DFT results

r2SCAN gives CsZnInBr6 (P312) a cell volume per atom of 38 Å3/atom.

PET-OMat-S (machine-learned potential) gives PtCo₃Al₄ (P4/mmm) a frequency of the lowest Γ-point optical mode (negative values denote imaginary frequencies) of 65.31 1/cm.

PBEsol predicts that HfNiP (P-6m2) (+2.4% biaxial strain in the (0001) plane) has a calculated band gap of 0.0 eV.

LDA predicts that ordered Mg₀.₂₅Cd₀.₅Hg₀.₂₅Se (I4̄2m) has a cell volume per atom of 27 Å3/atom.

PBEsol gives CaFe₂Al₃ (P4/mmm) (remark: doubtful: it relaxed to a cell whose proportions differ from the given one's by over 8%) a C13 of 69.34 GPa, a C33 of 163.7 GPa, a C44 of 86.44 GPa, a maximum local spin moment of 0.581 Bohr magnetons, a ν (Hill average) of 0.234 and a polycrystalline P-wave velocity of 6.693 km/s.

PBEsol gives AgZnGaSe₃ (Cm) (remark: without LO-TO splitting) an ω_max(Γ) of 262 1/cm.

PET-MAD-S 1.6+D3(BJ) (machine-learned potential) gives ordered Rb₀.₅K₀.₅O (C2/c) (remark: without LO-TO splitting) an ω_max(Γ) of 877 1/cm.

LDA predicts that Ru₄CuPtAl₆ (C2/m) (remark: doubtful: it includes the strain energy of another functional's geometry) has an E_form of -0.8 eV/atom.